DFT results

CaMn2O3 (Cmmm) by CHGNet 0.3.0 (machine-learned potential) -> lowest optical phonon at the zone centre (negative if imaginary) -126.5 cm⁻¹